## La2NiSb (Pnma)
DFT (r2SCAN) results
formation energy per atom: -0.91 eV atom⁻¹

## KNaCeCl6 (Cm)
DFT-PBEsol results
formation energy per atom: -1.94 eV atom⁻¹

## Pd3IrGe4 (C2/m)
hybrid DFT (HSE06) results
formation energy per atom: -0.42 eV atom⁻¹

## BaLaAgS3 (Cmcm)
r2SCAN-L results
formation energy per atom: -1.89 eV atom⁻¹

## Mg2PbHg2Te5 (R3m)
PET-MAD-S 1.6 (machine-learned potential) results
formation energy per atom: -0.57 eV atom⁻¹

## HfPtNi4 (F-43m)
PET-OMat-S (machine-learned potential) results
formation energy per atom: -0.53 eV atom⁻¹

## LaCuO2 (P63/mmc)
AM05 results
formation energy per atom: -2.25 eV atom⁻¹

## NaAlZr2O6 (Pmm2)
SevenNet-l3i5+D3(BJ) (machine-learned potential) results
formation energy per atom: -2.80 eV atom⁻¹

## Ti2MnFe (Pm-3m)
DFT-PBEsol results
formation energy per atom: -0.39 eV atom⁻¹

## Sn2ReS3Se3 (Cm)
hybrid DFT (HSE06) results
remark: doubtful: it includes the strain energy of another functional's geometry
formation energy per atom: -0.11 eV atom⁻¹

## 1T-tin(IV) selenide
r2SCAN+rVV10 results
formation energy per atom: -0.44 eV atom⁻¹
experiment: formation enthalpy -125 kJ/mol, or -0.432 eV/atom (298 K)

## Mg2PtO4 (Cmmm)
DFT (r2SCAN) results
formation energy per atom: -2.03 eV atom⁻¹

## RuFeCoGa (F-43m)
r2SCAN-L results
formation energy per atom: -0.19 eV atom⁻¹

## Nb4Ge2BC (P312)
MACE-MPA-0 (machine-learned potential) results
formation energy per atom: -0.56 eV atom⁻¹

## ZrCuGe (I4/mmm)
hybrid DFT (HSE06) results
remark: doubtful: it includes the strain energy of another functional's geometry
formation energy per atom: -0.67 eV atom⁻¹

## Mg3NbIr4 (I4/mmm)
r2SCAN+SOC results
formation energy per atom: -0.52 eV atom⁻¹

## Ti3Ag3Au (Cmcm), Cmcm atomic arrangement with 44% mixed pairs
MACE-MPA-0 (machine-learned potential) results
formation energy per atom: -0.11 eV atom⁻¹

## NaBi (P63/mmc)
PET-MAD-S 1.6 (machine-learned potential) results
formation energy per atom: 0.05 eV atom⁻¹
experiment: NaBi (P4/mmm): formation enthalpy -15.6 kcal/mol (298 K)

## MgRuIrSn (F-43m)
MACE-MPA-0 (machine-learned potential) results
formation energy per atom: -0.29 eV atom⁻¹

## Ti2NbVO8 (Pmmm)
DFT-PBEsol results
formation energy per atom: -2.79 eV atom⁻¹

## MgCoPd2B (P4/mmm)
hybrid DFT (HSE06) results
formation energy per atom: -0.28 eV atom⁻¹

## Ti2FeN (R-3m)
RPA@PBEsol results
remark: doubtful: it includes the strain energy of another functional's geometry
formation energy per atom: -0.88 eV atom⁻¹

## V2MoSe6 (P-1), P-1 ordering
r2SCAN+D3(BJ) results
formation energy per atom: -0.70 eV atom⁻¹

## Y3TiO6 (R3)
r2SCAN+D3(BJ)-ATM results
formation energy per atom: -3.65 eV atom⁻¹

## ScPd2Co (P4/mmm)
DFT-PBEsol results
formation energy per atom: -0.53 eV atom⁻¹

## LaPd2Zn2 (I4/mmm)
MACE-MPA-0 (machine-learned potential) results
formation energy per atom: -0.65 eV atom⁻¹

## Fe6Co2PtNi (P4mm)
hybrid DFT (HSE06) results
formation energy per atom: -0.32 eV atom⁻¹

## FeTa2Ga2 (P4/mbm)
DFT-PBEsol results
formation energy per atom: -0.10 eV atom⁻¹

## Sc3GaO (Pmmm)
hybrid DFT (HSE06) results
formation energy per atom: -1.50 eV atom⁻¹

## C16H28AgN2O2 (C2/c)
MS-PBEl results
remark: doubtful: it includes the strain energy of another functional's geometry
formation energy per atom: -0.15 eV atom⁻¹

## Pb3S2Te (P-3m1), P-3m1 atomic arrangement with 17% mixed pairs
DFT-PBEsol results
formation energy per atom: -0.48 eV atom⁻¹

## MgHg3Se3Te (Amm2)
hybrid DFT (HSE06) results
formation energy per atom: -0.55 eV atom⁻¹